First-principles data

Formula, Symmetry, Case, Theory, Remark, "Near-Fermi-level density of states (DOS, window half-width ≈ 0.2 eV) [states/eV per atom]"
TiPt3Si4, "Pm, monoclinic", +3% isotropic strain within the (001) plane, PBE, "doubtful: the average over energy may be far from the value at the Fermi level itself, and can even change the other way", 0.572